Computed values

Formula & Symmetry & Case & Theory & Remark & Result \\
\hline
Sr$_{5}$Ag$_{2}$ & C2/c & - & r2SCAN meta-GGA & - & ρ 3.74 g cm⁻³; ΔE vs. competing phases 0 meV atom⁻¹; atomisation energy per atom 2.27 eV/atom; N(E$_{F}$) 0.85 per eV per atom \\
(20-1)-oriented Zr$_{2}$TaTe$_{6}$ surface & C2/m & - & vdW-DF-cx & - & surface energy per unit area 0.23 J/m^2 \\
Mg7Hg8NiO16 & C2/m & - & r2SCANh & - & atomic volume 13.2 Å³ per atom \\
Zn2(PO4)(OH) & P-1 & (001) surface & HSE06, as a correction to r2SCAN+rVV10 & - & ionization energy I from DFT-HSE06 8.24 eV; hybrid-functional (HSE06) electron affinity at the most stable facet 2.82 eV \\
LuOs3B2 & P6/mmm & (10-10) surface & RPBE & - & RPBE molecular adsorption energy of N$_{2}$ -1.32 eV \\
Y$_{4}$TaN$_{5}$ & I4 & - & r2SCAN meta-GGA & - & ρ 7.36 g cm⁻³; ΔE vs. competing phases 63 meV atom⁻¹; atomisation energy per atom 6.61 eV/atom; N(E$_{F}$) 0.22 per eV per atom \\
Ti$_{2}$Ga$_{3}$ & P4/m & - & r2SCAN meta-GGA & - & shear modulus 80 GPa; Young modulus 196 GPa \\
CuPN$_{2}$ & I-42d & without spin polarization & r2SCAN meta-GGA & - & ΔE$_{f}$ -0.27 eV/atom \\
PdSeO$_{3}$ & C2/m & - & r2SCAN+rVV10 & - & bulk modulus B$_{0}$ 37 GPa \\
Na$_{6}$SrBr$_{8}$ & Fm-3m & - & r2SCAN+rVV10 & - & ΔE$_{f}$ -1.90 eV/atom \\
AgSc5S8 & F-43m & - & r2SCAN meta-GGA & - & total magnetic moment per atom 0.00 μ_B/atom \\
BaPtAs & P213 & (502) surface & r2SCAN meta-GGA & - & WF 2.99 eV \\
hcp Ti & - & dilute Al solute & r2SCAN meta-GGA & - & ΔH$_{sol}$(Al on Ti site) -0.99 eV; solution energy of Al on the Ti site at saturation 0.20 eV; misfit volume of substitutional aluminum on the titanium sublattice -2.5 Å^3; solute–vacancy binding energy of Al substituting for Ti 0.01 eV \\
KBi$_{5}$Nb$_{4}$O$_{18}$ & Cm & - & HSE06 hybrid DFT & - & total magnetic moment per atom 0.00 μ_B/atom \\
(111)-oriented Pd$_{7}$Ge surface & Fm-3m & - & the study of adsorption in HSE06 (starting from r2SCAN's structures) & - & S adsorption energy (HSE06) -1.507 eV \\
Zn$_{3}$MoN$_{4}$ & Pmn2$_{1}$ & - & G0W0 with the Bethe-Salpeter equation (from r2SCAN) & estimated for the indirect exciton, with the direct one at 3.28 eV & computed optical bandgap at the G0W0/BSE level 3.04 eV \\